DFT results

compound  case  functional  rise of the NH2 (at 7.01 fs) [Å]  rise of the NH2 (at 15.56 fs) [Å]  rise of the NH2 (at 27.56 fs) [Å]  rise of the NH2 (at 42.56 fs) [Å]  rise of the NH2 (at 60.56 fs) [Å]
β polymorph of Si3N4 with 4.5 NH2 and 4.5 NH per nm² on its (10-10) facet  recoil ejection of NH2 from the surface, recoil: 5.418 eV to whole NH2, direction: outward normal, surface attachment: 1 N-Si bond, depth of group's N below highest atom: 0.52 Å, cell: 1.32 nm², temperature: 0 K, one trajectory  r2SCAN molecular dynamics  0.53  1.04  1.55  2.03  2.53